DFT results

* NiAs-type SnCu: DFT-r2SCAN absorption of a small sphere in water (400 to 700 nm) 9.2 μm²/μm³, absorption of a small sphere in water (700 to 1350 nm) 2.7 μm²/μm³